Simulation summary

DFT-PBEsol run on GaAg₂Y₈(100) slab (C2/m), film 8.4 angstroms in thickness finished: computed band gap = 0.0 eV
vdW-DF3-opt2 run on La2Cu4GeP3 (P-4m2) finished: density of states within about 0.4 eV of the Fermi energy = 0.184 states/eV per atom
HSE12 run on BaGaAlTe4 (P4/nbm), (100) surface, 12.6 Å film finished: ionization energy = 6.1 eV
WC run on Ba6FeCoC8 (P-1) (remark: doubtful: it includes the strain energy of another functional's geometry) finished: E_form = 0.0 eV/atom